Formula  System  Theory  Remark  Result
BAs (F-43m) with Be on 6.25% of the B sites (2.3×10²¹ cm⁻³)  periodic array of neutral dopants, at the undoped r2SCAN lattice, no spin-orbit coupling  HSE06 on r2SCAN geometries  this method missed its lab check  optical m* (undoped host, RBA, same hole density p) 0.380 m_0; unscreened ħω_p (undoped host, rigid bands, same hole concentration) 2.88 eV
InAlP₂ (P-4m2) with 6.25% S substitution for P (1.4×10²¹ cm⁻³)  non-SOC calculation, ordered alloy host at its undoped r2SCAN lattice constants, periodic neutral impurity array  HSE06 on r2SCAN geometries  this method missed its lab check; the sampled k-points may miss some valleys  m*_e,opt of the undoped host at matched carrier density with jellium compensation 0.430 m_0; unscreened Drude plasma energy with the dopants replaced by jellium at the same free-electron density 2.09 eV
AlAs (F-43m) with Cd replacing 3.12% of the Al atoms (6.8×10²⁰ cm⁻³)  neutral dopants in a periodic supercell, undoped r2SCAN lattice parameters, without SOC  r²SCAN  the same calculation in HSE06 missed its lab check  optical m* (undoped host, RBA, same hole density p) 0.552 m_0; unscreened ħω_p (undoped host, rigid bands, same hole concentration) 1.31 eV
BP (F-43m) with Ge replacing 1.56% of the P atoms (6.7×10²⁰ cm⁻³)  neutral dopants in a periodic supercell, undoped r2SCAN lattice parameters, without SOC  r²SCAN  the same calculation in HSE06 missed its lab check  optical m* (undoped host, RBA, same hole density p) 0.394 m_0; unscreened ħω_p (undoped host, rigid bands, same hole concentration) 1.53 eV
heavily Te-doped Si₃Ge (P-4m2) with 3.12% substitution on the Ge sublattice (3.8×10²⁰ cm⁻³)  non-SOC calculation, ordered alloy host at its undoped r2SCAN lattice constants, periodic neutral impurity array  r²SCAN  the same calculation in HSE06 missed its lab check; the sampled k-points may miss some valleys  m*_e,opt of the undoped host at matched carrier density with jellium compensation 0.443 m_0; unscreened Drude plasma energy with the dopants replaced by jellium at the same free-electron density 1.53 eV
Sn-substituted cubic BN (F-43m) ([Sn] = 1.3×10²¹ cm⁻³, 1.56% of B sites)  neutral dopants in a periodic supercell, undoped r2SCAN lattice parameters, without SOC  r²SCAN  the same calculation in HSE06 missed its lab check  electron optical mass (pristine host, rigid-band model, same carrier concentration) 0.417 m_0; rigid-band unscreened plasma energy of the pristine host at equal electron density 2.10 eV
Te-substituted BP (F-43m, P-site dopant fraction 6.25%, dopant concentration 2.7×10²¹ cm⁻³)  neutral dopants in a periodic supercell, undoped r2SCAN lattice parameters, without SOC  LAK on r2SCAN geometries  the same calculation in HSE06 missed its lab check  electron optical mass (pristine host, rigid-band model, same carrier concentration) 0.452 m_0; rigid-band unscreened plasma energy of the pristine host at equal electron density 2.86 eV
Si-substituted BP (F-43m, P-site dopant fraction 3.12%, dopant concentration 1.3×10²¹ cm⁻³)  neutral dopants in a periodic supercell, undoped r2SCAN lattice parameters, without SOC  TASK on r2SCAN geometries  the same calculation in HSE06 missed its lab check  optical m* (undoped host, RBA, same hole density p) 0.374 m_0; unscreened ħω_p (undoped host, rigid bands, same hole concentration) 2.22 eV
BAs (F-43m) with Ge replacing 1.56% of the B atoms (5.7×10²⁰ cm⁻³)  neutral dopants in a periodic supercell, undoped r2SCAN lattice parameters, without SOC  TASK on r2SCAN geometries  the same calculation in HSE06 missed its lab check  electron optical mass (pristine host, rigid-band model, same carrier concentration) 0.312 m_0; rigid-band unscreened plasma energy of the pristine host at equal electron density 1.59 eV